According to r²SCAN, gallium substituting for cadmium (GaCd) in CdHg₃Se₄ (No. 121) (1 out of 4) has a unit-cell parameter a of 6.189 Å, a c-axis lattice parameter of 12.24 Å, a mean dopant–neighbour distance over the 4 closest atoms of 2.462 Å and a volume change per atom of -0.441 %.
According to r²SCAN, ZrFeCoIn (F-43m) has a unit-cell parameter a of 6.217 Å.
At the r²SCAN level, vanadium substituting for iridium in Sc₂Ir₂O₇ (No. 227) (1 out of 8) shows a unit-cell parameter a of 9.833 Å, a mean dopant–neighbour distance over the 6 closest atoms of 1.879 Å and a volume change per atom of -0.605 %.
At the GGA-PBEsol level, Mn substituting for Ru (site 3 of 3) in Ru6RhAl7 (P4/mmm) (16.7% Mn) shows a unit-cell parameter a of 2.969 Å, a c-axis lattice parameter of 20.84 Å, a mean dopant–neighbour distance over the 8 closest atoms of 2.591 Å and a volume change per atom of -0.376 %.
According to r²SCAN, Zr₄CoNi (No. 97) has a unit-cell parameter a of 6.384 Å, a c-axis lattice parameter of 5.370 Å, a density of 7.322 g/cm3, an avg. NN distance rNN of 2.714 Å and a shortest interatomic distance d_min of 2.685 Å.
According to r²SCAN, BaAg₃Sn (No. 107) has a unit-cell parameter a of 5.018 Å and a c-axis lattice parameter of 10.37 Å.
At the r²SCAN level, Mo₂Ru₄CuAl (No. 166) shows a unit-cell parameter a of 4.279 Å and a c-axis lattice parameter of 20.97 Å.
According to r²SCAN, germanium substituting for silicon (GeSi) in ZrCoSi (No. 62) (Ge doping level: 25%) has a unit-cell parameter a of 6.477 Å, a lattice parameter b of 3.862 Å, a c-axis lattice parameter of 7.102 Å, a mean dopant–neighbour distance over the 9 closest atoms of 2.622 Å and a volume change per atom of 1.204 %.